Calculated properties

* GaMe3 adsorbed on bare β-Ga2O3(010), coverage 0.73 per nm², intact: rev-vdW-DF2//r2SCAN+rVV10 (remark: not checked against measurements; the surface is metastable, as it has a lower form; at best metastable, as a reacted form is lower in r2SCAN+rVV10) adsorption energy (negative if bound) -1.12 eV
* Si–O bond cleavage in Si(OH)₂F-OSi(OH)₃ (a cluster model of SiO₂) by H₂PO₄⁻ in aqueous solution, 3 further explicit waters, etchant at 1 mol/L, associative path: B3LYP-D4/C-PCM (remark: this method missed its lab check) Gibbs energy rise at 25 °C (between the two points that set ωB97M-V's barrier) 58.0 kJ/mol
* (2×1)-reconstructed Si₀.₅Ge₀.₅(100) with each dimer atom capped by a single H, surface Si atom (bonded to Si and 2 Ge, and to O of the adsorbate; 0.1 Å below the adsorbate-free surface's top heavy atom) beside reacted HCOOH (turned into CH3O2 (with H from the slab, on Si)), coverage 0.82 per nm²: PBEsol ΔSCF on r2SCAN+rVV10 geometries (remark: one random arrangement of the alloy; other products may be lower) core-level Si 2p3/2 binding energy (from the vacuum level of the adsorbate-free surface, calibrated to one measured line) 104.82 eV, core-level Si 2p3/2 binding-energy shift (relative to the substrate's own line) 0.74 eV
* cubic C1 Si1 (space group No. 216), H interstitial at the C-core Lomer dislocation, Burgers vector 1/2⟨110⟩, line along ⟨110⟩, glide plane (001), core structure: 5/7 ring, one defect per 12.3 Å of line: r²SCAN (remark: this method missed its lab check in Si; the crystal between the cell's cores is strongly sheared) binding energy to the dislocation (positive if they attract, Fermi level 0.34 eV above the valence band) 1.31 eV, binding energy to the dislocation (positive if they attract, Fermi level 1.66 eV above the valence band) 1.12 eV
* Si₂N₂O in the amorphous state, reaction Si-O + H2O → Si-OH + H-O of one molecule with one Si-O bond, mean over 3 typical bonds: PBE0-D3(BJ) on r2SCAN+rVV10 geometries (remark: the same calculation in r2SCAN+rVV10 missed its lab check on reaction energies; a learned potential made the glass; at some sites the attacked bond doesn't fully break) reaction energy (from the free gas and the empty glass, negative if favourable) 1.35 eV
* SiH₃N(C(CH₃)(NCH₃))(CH₃) on CoSi₂(111) with Si termination: r2SCAN+rVV10//rev-vdW-DF2 (remark: the same calculation in rev-vdW-DF2 missed its lab check) adsorption energy (negative if bound) -1.25 eV, formation energy (against CH4(g), NH3(g), SiH4(g) and H2(g)) 3.62 eV
* the Σ11 (113)[1-10] symmetric tilt grain boundary in rock-salt HfN: r²SCAN radius of the largest interstitial hole, to the nearest nucleus 2.26 Å
* wurtzite GaN alloyed with Zn and Sn at 4.17% and 4.17% of the cation sites, respectively, stress-free, one quasi-random Ga44Zn2Sn2N48 cell, single domain: r2SCAN+rVV10 (remark: not checked against measurements) elastic constant C11 353 GPa, elastic constant C12 135 GPa, elastic constant C13 98 GPa, elastic constant C33 389 GPa, elastic constant C44 93 GPa
* Si (space group Fd-3m), ordered alloy with Al on 1 of 16 Si sites, neutral Si15Al cell of symmetry F-43m, in shear on (111) along [11-2], other stresses relaxed: r²SCAN volume change (at 42% shear strain) -6.8 %
* metal-ferroelectric-metal stack of (001)-oriented P4mm PbZr₀.₅Ti₀.₅O₃ and Pt(001) electrodes at zero bias, 17 cation planes thick, ending in PbO, ordered alloy, fcc Pt strained to fit the film, abrupt single-domain model, planes counted from the interface that the polarization points away from: r2SCAN+rVV10 (remark: not checked against measurements) density of states at the Fermi level in cation plane 13 5.6e-05 per eV per cation, density of states at the Fermi level in cation plane 14 0.00049 per eV per cation, density of states at the Fermi level in cation plane 15 0.0019 per eV per cation, density of states at the Fermi level in cation plane 16 0.012 per eV per cation, density of states at the Fermi level in cation plane 17 0.072 per eV per cation
* wurtzite AlN with In on 8.33% of the cation sites, (0001) film at -2% biaxial strain, one quasi-random Al44In4N48 cell: DFT-LDA (remark: not checked against measurements) static permittivity perpendicular to c (at fixed strain) 8.08, static permittivity along c (at fixed strain) 9.45
* monoclinic HfO₂ (space group No. 14), vacancy-Si pair (V(O)–Si(Hf)), charge -1, spin 1/2, on the O site with 3 Hf at a mean 2.08 Å, about C1 symmetry, nucleus: O with 1 Si at 1.74 Å and 2 Hf at 2.09 to 2.13 Å, 1.74 Å from the atom with the most spin: r2SCAN on HSE06 geometries net spin on the atom (in its Voronoi cell) 0.030 electrons
* Σ35 (513)[11-2] symmetric tilt grain boundary in CsCl-type RuAl: r2SCAN + Landauer transport (remark: this method missed its lab check on pure metals' clean boundaries) specific resistance 1.19 fΩ m², mean electron reflection probability 61.8 %, Landauer conductance per area 0.5172 ×10¹⁵ S/m²
* OH-terminated amorphous Al₂O₃ (7.2 OH nm⁻²), reaction O-H* + RuO4 → O-RuO3(OH)*, 1.11 nm² cell: r2SCAN+rVV10 (remark: this method missed its lab check on barriers; includes a surface proton's move; one patch of a glass that a learned potential made; other bonds change too; the slab has a lower form) activation barrier (from the adsorbed state) 1.33 eV
* OH-terminated amorphous SiO₂ (4.1 OH nm⁻²), trichloro(cyclopentadienyl)hafnium adsorbed on a full inhibitor layer of (dimethylamino)trimethylsilane (bound by SiMe3(NMe2) + H* → SiC3H9* + C2H7N; 2.8 per nm²), 1.45 nm² cell: r2SCAN+rVV10 (remark: one patch of a glass that a learned potential made; the slab has a lower form) shortest distance from the molecule's Cl to an inhibitor's H 2.91 Å, height of the precursor's Hf above the undisturbed layer's top heavy atom 1.9 Å, net Bader charge of the adsorbed molecule 0.00 e
* reaction MoCp(NH)* → Mo(NH)* + (Cp)* on Mo/N-terminated β-Mo2N(001): harmonic transition-state theory on r2SCAN+rVV10//rev-vdW-DF2 (remark: the same calculation in rev-vdW-DF2 missed its lab check on barriers; the saddle has no imaginary mode on a rigid slab; close to its periodic image, so may depend on the cell's size; a much lower path may exist; DFT didn't follow the whole path) log10 of the forward rate constant in s⁻¹ (200 °C) -6.5, log10 of the forward rate constant in s⁻¹ (300 °C) -3.2, log10 of the forward rate constant in s⁻¹ (400 °C) -0.9
* bare TiN(100) surface, surface Ti atom (bonded to 5 N, and to O of the adsorbate; 0.1 Å below the adsorbate-free surface's top heavy atom; one of 2 alike) beside intact adsorbed tBuCOOH, coverage 0.86 per nm²: PBEsol ΔSCF on r2SCAN+rVV10 geometries (remark: its lab check passed, but had no case like this; its calibration, in a metal, may not carry over; at best metastable, as a reacted form is lower) core-level Ti 2p3/2 binding energy (from the Fermi level, calibrated to one measured line) 454.82 eV
* layered hexagonal (held flat) GaN, clamped to the wurtzite phase's (0001) plane at -2% biaxial strain: r2SCAN+rVV10 mean Bader charge of Ga 1.70 e, mean Bader charge of N -1.70 e
* conversion of the ring species cyclo[C(CH₂CH₃)CH₂CH₂CH₂CH₂CH₂]* to cyclo[C(CH₂CH₃)CH₂CH₂CH₂CH₂CH]* with release of H* onto Mo(110): optB88-vdW//rev-vdW-DF2 (remark: not checked against measurements) reaction energy (each species adsorbed separately) -0.71 eV
* rutile TiO₂ with 1 Ti replaced by Sc and 1 interstitial lithium in a supercell of 8 formula units, lowest arrangement found, stress-free, space group P-1, the ideal rutile cell's axes a ≤ b: DFT-LDA (remark: the same calculation in PBEsol on the r2SCAN+rVV10 structure missed its lab check) optical permittivity along a 6.43, optical permittivity along b 6.67, optical permittivity along c 7.72
* gaseous GeMe3(vinyl), name: trimethyl(vinyl)germane: CCSD(T)//ωB97X-D3(BJ) (remark: not checked against measurements) vertical ionization energy 9.76 eV, adiabatic ionization energy 9.12 eV
* gas-phase reaction Mn(SiH3)(CO)5 → Mn(CO)5 + SiH3: a collision-limit estimate on r2SCAN-D4//PBE0-D3(BJ) (remark: not checked against measurements) log10 of an upper bound on the high-pressure rate constant in s⁻¹ (200 °C) -8.7, log10 of an upper bound on the high-pressure rate constant in s⁻¹ (300 °C) -4.0, log10 of an upper bound on the high-pressure rate constant in s⁻¹ (400 °C) -0.8
* aqueous cleavage of the Si-O bond of SiH2(OSiH3)-OSiH3 (a cluster model of hydrogen silsesquioxane) by water (helped by H3PO4), 3 further explicit waters, etchant at 1 mol/L, associative path: PBE0-D3(BJ)/SMD//B3LYP-D4 (remark: this method missed its lab check) Gibbs energy barrier at 25 °C (largest rise from the reactants or any minimum reached first) 70.7 kJ/mol, log10 of the Eyring rate per bond in s⁻¹ (25 °C, 1 mol/L of etchant) 0.4
* low-density a-InGaZnO₄ model with ρ = 5.24 g·cm⁻³, O atom (bonded to 1 In and 2 Ga; 3.33 Å from the defect) at interstitial H (charge +1; as a hydroxyl; nearest metals Ga at 2.5 Å, Zn at 2.5 Å, Zn at 2.9 Å, In at 3.1 Å and In at 3.4 Å): r²SCAN (remark: not checked against measurements; a learned potential made the glass; without the cell's charged background, about 0.2 eV higher per unit of positive charge; with the core hole its sign may differ) initial-state O 1s binding-energy shift (relative to its element's mean in the defect-free film) 0.00 eV, initial-state O 1s binding-energy shift (relative to the same atom without the defect) -0.03 eV
* polar orthorhombic (Pca21) Hf₀.₂₅Zr₀.₇₅O₂ with Gd on 12.5% of the cation sites and compensating vacancies on 3.12% of the O sites, stress-free, one quasi-random Zr21Hf7Gd4O62 cell: r²SCAN (remark: the polar phase is strongly distorted; a more distorted form of the stress-free polar phase is lower; linear only in small fields) mean static permittivity (at fixed strain) 29.9, static permittivity along the long axis a (at fixed strain) 22.4, static permittivity along b (at fixed strain) 32.5, static permittivity along the polar axis c (at fixed strain) 34.9
* overlayer of OH species on the ZrSi₂(021) slab terminated by Si atoms (bulk axes c < a < b), 0.92 nm² cell: rev-vdW-DF2 (remark: not checked against measurements; the surface itself rearranges; at best metastable in rev-vdW-DF2; lies above a mixture of thinner and denser layers in rev-vdW-DF2; may be far too high, as forms that rebuild the surface were set aside) mean formation energy per adsorbate (16.4 per nm², against H2O(g) and H2(g)) -1.02 eV
* gas-phase reaction PH2(SH) → PH2 + SH: ωB97M-V//PBE0-D3(BJ) (remark: not checked against measurements) bond dissociation enthalpy at 298 K 282.6 kJ/mol, Gibbs energy of reaction at 298 K and 1 bar 240 kJ/mol, Gibbs energy of reaction at 500 K and 1 bar 211 kJ/mol, Gibbs energy of reaction at 700 K and 1 bar 183 kJ/mol
* [TiO(C₇H₃NO₄)(H₂O)₃] in water, pentagonal bipyramidal, singlet, ligand bound by 2 carboxyl O and 1 ring N; ligand, in any protonation state: dipicolinate: B3LYP-D4/C-PCM with no outer waters O-H bond length of the most positive H 0.971 Å, zero-point energy 456.6 kJ/mol, coordination number of Ti 7
* gas-phase reaction MoOF4 + C6H5OH → Mo(OC6H5)(OH)F4, second reactant: a molecular model of a phenolic hydroxyl; surface modeled: an oxidised carbon mask, or a resist: transition-state theory with Eckart tunneling on PW6B95-D3(BJ)//ωB97X-D3(BJ) (ωB97X-V for some structures) (remark: not checked against measurements) log10 of the rate constant in cm³ molecule⁻¹ s⁻¹ (100 °C, high-pressure limit) -27.4, log10 of the rate constant in cm³ molecule⁻¹ s⁻¹ (200 °C, high-pressure limit) -24.9, log10 of the rate constant in cm³ molecule⁻¹ s⁻¹ (300 °C, high-pressure limit) -23.2, log10 of the rate constant in cm³ molecule⁻¹ s⁻¹ (400 °C, high-pressure limit) -22.0
* [RuF₃(H₂O)₃] in water, octahedral, doublet: ωB97M-V/SMD//B3LYP-D4 with no outer waters intrinsic atomic orbital charge on Ru 1.48 e, mean intrinsic atomic orbital charge per F ligand -0.69 e, mean intrinsic atomic orbital charge per water ligand 0.19 e, intrinsic atomic orbital charge on the most positive H 0.445 e, spin population on Ru 0.89
* aqueous reaction H3PO4 + [B(OH)3(OSiH3)]⁻ → [P(O)(OH)2(OB(OH)3)]⁻ + SiH3(OH), undissociated molecules at 1 mol/L in pure water, no explicit solvent: ωB97M-V/C-PCM//B3LYP-D4 (remark: checked against only a few measurements) Gibbs energy of reaction at 25 °C -57.1 kJ/mol
* SiO₂ on InGaZnO₄ (both amorphous), Zn atom (bonded to 1 H at 1.90 Å and 3 O at 1.91 to 1.99 Å; bonded to the added H; 1.1 Å into the amorphous InGaZnO4 from the interface) at an O vacancy with added H (charge +1; 0.4 Å into the amorphous SiO2 from the interface) in a stack: r2SCAN ΔSCF on HSE06 geometries (remark: atoms' shifts narrowly missed their lab check; one small model of the interface) core-level Zn 2p binding-energy shift (relative to the same atom without the defect) 0.74 eV